Si at the Σ7 [-111] symmetric tilt boundary with a (321) boundary plane in bcc W, substituting on the most compressed W site, one solute atom per 0.94 nm² / r²SCAN (remark: this method missed its lab check) / segregation energy from a substitutional site in bulk W (negative if bound) -1.31 eV